{"formula": "Al vacancy near the pseudomorphic Al0.25Ga0.75N/GaN(0001) interface", "case": "6.1 Å from interface 2 into the Al0.25Ga0.75N facing the N-polar (000-1) face of GaN, bonded to 4 N", "xc": "HSE06 hybrid DFT", "remark": "one site in one model; the defect moves or rebonds away from this site", "net spin moment (charge state +3) [μB]": 0.00, "shortest distance across the vacancy, N-N (charge state +3) [Å]": 1.26}
{"formula": "a Ga dangling bond (backed by three N) with added Br near the interface of SiO2 on the polar faces of GaN", "case": "0.7 Å into the GaN from interface 1, the Ga face, (0001), of GaN against SiO2", "xc": "HSE06 hybrid DFT", "remark": "one site in one model; the passivant doesn't stay bonded at the defect; the defect moves or rebonds away from this site; its depth differs with its charge", "net spin moment (charge state -2) [μB]": 0.00, "length of the Br atom's shortest bond, to Ga (charge state -2) [Å]": 2.307, "intrinsic atomic orbital (IAO) charge of the Br atom (charge state -2) [e]": -0.13}
{"formula": "As vacancy near the pseudomorphic In0.5Al0.5As/In0.5Ga0.5As(001) interface", "case": "2.2 Å into In0.5Al0.5As from interface no. 1, site having 2 Al and 2 In atoms as bonding partners", "xc": "HSE06 hybrid DFT", "remark": "one site in one model", "net spin moment (charge state +2) [μB]": 1, "shortest distance across the vacancy, In-In (charge state +2) [Å]": 3.95, "largest Hirshfeld spin of one atom, on In (charge state +2) [μB]": 0.24}
{"formula": "dangling Si bond with mixed Si2O back-bonding and added Cl, near the interface of HfO2/SiO2 on Si(001)", "case": "0.5 Å into the silicon from its lower (001) interface with SiO2 (interface 4)", "xc": "HSE06 hybrid DFT", "remark": "one site in one model", "net spin moment (charge state 0) [μB]": 0.00, "length of the Cl atom's shortest bond, to Si (charge state 0) [Å]": 2.060, "intrinsic atomic orbital (IAO) charge of the Cl atom (charge state 0) [e]": -0.29}
{"formula": "oxygen vacancy near the a-Al2O3/β-Ga2O3(-201) interface", "case": "5.0 Å from interface 1 in a-Al2O3, coordinated by 3 Al", "xc": "HSE06 hybrid DFT", "remark": "one site in one model", "net spin moment (charge state 0) [μB]": 0.00, "shortest distance across the vacancy, Al-Al (charge state 0) [Å]": 2.52}
{"formula": "interstitial hydrogen near the interface between Si2N2O and Si(001)", "case": "5.6 Å into Si, measured from interface 1, 2 Si bonds (q = +1), 1 Si bonds (q = -1)", "xc": "HSE06 hybrid DFT", "remark": "one site in one model; its depth differs with its charge", "net spin moment (charge state -1) [μB]": 0.00, "length of the H atom's shortest bond, to Si (charge state -1) [Å]": 1.695, "intrinsic atomic orbital (IAO) charge of the H atom (charge state -1) [e]": -0.24}
{"formula": "an N vacancy near the interface of Si3N4 on Si(111)", "case": "4.5 Å into the amorphous Si3N4 from interface 1, at a site bonded to 3 Si", "xc": "HSE06 hybrid DFT", "remark": "one site in one model", "net spin moment (charge state 0) [μB]": 1, "shortest distance across the vacancy, Si-Si (charge state 0) [Å]": 2.49, "largest Hirshfeld spin of one atom, on Si (charge state 0) [μB]": 0.27}
{"formula": "O dangling bond (backed by two Al) with F in place of the O near the interface of amorphous Al2O3 on monolayer WSe2", "case": "z = 1.5 Å into amorphous Al2O3, with z = 0 at interface 1", "xc": "HSE06+D3(BJ)", "remark": "one site in one model", "net spin moment (charge state 0) [μB]": 0.00, "length of the F atom's shortest bond, to Al (charge state 0) [Å]": 1.809, "intrinsic atomic orbital (IAO) charge of the F atom (charge state 0) [e]": -0.51}